DFT results

Q: What does PBE+D3 give for the (110) facet of c-BAs (15.3 Å film) (remark: doubtful: it includes the strain energy of another functional's geometry)?
A: The γ_surf is 1.74 J/m^2.

Q: What does DFT-PBEsol give for In incorporated on the Si sublattice (next to 1 Ge and 3 Sn) in Si2GeSn in P3m1, trigonal (5.56% In)?
A: The DOS within ~0.4 eV of E_F is 0.127 states/eV per atom.

Q: What does PBE+D3 give for the (11-20) facet of BaSi2 in P6/mmm, hexagonal (8.2 Å film)?
A: The DOS within ~0.2 eV of E_F is 0.286 states/eV per atom.

Task: estimate the DFT-PBE result for Sn2CuAu in P-3m1, trigonal.
Answer: DOS within ~0.2 eV of E_F 0.340 states/eV per atom, avg. Fermi velocity v_F 11.04 10⁵ m/s, Voigt–Reuss–Hill shear modulus 26.43 GPa, polycrystalline Young's modulus (Hill) 71.08 GPa, C11 101.8 GPa and C12 67.77 GPa

Task: estimate the DFT-PBEsol result for a neutral Mn-on-Sb antisite in CuMnSb in I-4m2 (24-atom cell).
Answer: DOS within ~0.4 eV of E_F 0.468 states/eV per atom, spin polarization ratio near the Fermi energy -14.22 %, net magnetic moment of the simulation cell (spin only) 4.354 μ_B and largest on-site spin moment 3.793 μ_B

Q: What does DFT-PBEsol give for a neutral Ge vacancy defect (site 6 of 6) in Ge2SeTe in P3m1, trigonal (36-atom cell)?
A: The calculated widest DOS gap near the Fermi level E_F is 0.499 eV and the calculated gap between the highest occupied and lowest unoccupied levels is 0.000 eV.

Q: What does DFT-PBE give for the (110) facet of SiO2 in I-4, tetragonal (6.3 Å film)?
A: The mean nearest-neighbor separation is 1.589 Å, the slab thickness d between the centres of the outermost atoms is 5.834 Å and the minimum distance between any two atoms is 1.527 Å.

Task: estimate the SCAN result for a neutral N vacancy defect (site 1 of 3) in Al4N3P in P3m1, trigonal (32-atom cell, from the pure elements) (remark: doubtful: it includes the strain energy of another functional's geometry).
Answer: defect formation energy 5.17 eV

Task: estimate the MACE-MPA-0 (machine-learned potential) result for AlIn2P2Sb in Imm2, orthorhombic.
Answer: lowest zone-center optical phonon frequency (negative if imaginary) 61.72 cm^-1

Q: What does RPBE give for the (11-20) facet of rhombohedral GaLaO3 (8.4 Å film)?
A: The E_vac − E_VBM is 5.81 eV.

Task: estimate the PET-MAD-S 1.6 (machine-learned potential) result for Cl substituting for Se (site 2 of 3) in Hf2TaSe6 in P-3m1 (1 in 24) (remark: doubtful: it includes the strain energy of another functional's geometry).
Answer: substitution energy E_sub -1.02 eV

Q: What does rev-vdW-DF2 give for MgPbO2 in P4mm?
A: The maximum phonon frequency at Γ (simulation cell) is 581.2 cm^-1.

Q: What does DFT (LDA) give for As incorporated on the P sublattice (6-fold site) in CrTiP in P-62m, hexagonal (11.1% As)?
A: The DOS within ~0.4 eV of E_F is 0.609 states/eV per atom.

Q: What does DFT-PBE give for Pt incorporated on the Co sublattice in SnCoNb in I-4m2, tetragonal (under -1.5% of biaxial strain in the (001) plane, 1 in 8) (remark: doubtful: it includes the strain energy of another functional's geometry)?
A: The substitution energy E_sub is 0.34 eV.

Q: What does r2SCAN+rVV10 give for La2GeI2 in C2/m, monoclinic?
A: The Voigt–Reuss–Hill shear modulus is 14.22 GPa, the polycrystalline Young's modulus (Hill) is 35.71 GPa and the Hill-averaged Poisson ratio is 0.256.

Q: What does DFT (LDA) give for Zn6S2Se3Te in Pm, monoclinic (remark: doubtful: it includes the strain energy of another functional's geometry)?
A: The enthalpy of formation is -0.69 eV per atom.